{"compound": "amorphous In71Sn29 oxide", "method": "r2SCAN+rVV10", "remark": "a learned potential made the glass", "harmonic specific heat at 500 K [J g⁻¹ K⁻¹]": 0.420, "harmonic specific heat at 600 K [J g⁻¹ K⁻¹]": 0.433}
{"compound": "non-crystalline O45.45Si36.36N18.18", "system": "H-for-O substitution (H_O), ⟨…⟩ over sites", "method": "DFT-HSE06", "remark": "this method failed its lab check in oxides; a learned potential made the glass; HSE06 spreads holes too much in silica", "effective correlation energy U for charge state 0 [eV]": 0.37}
{"compound": "non-crystalline B2O3–Al2O3–MgO–SiO2 (44.4 mol% B2O3, 14.3 mol% Al2O3, 28.6 mol% MgO, 12.7 mol% SiO2)", "method": "r2SCAN+rVV10", "remark": "a learned potential made the glass", "longitudinal elastic wave speed [km s⁻¹]": 5.87, "shear-wave velocity VS [km s⁻¹]": 3.32}
{"compound": "non-crystalline SiO2–Y2O3–La2O3 (81.7 mol% SiO2, 13.6 mol% Y2O3, 4.7 mol% La2O3)", "method": "DFT-HSE06", "remark": "a learned potential made the glass", "calculated Eg including tail states [eV]": 5.735}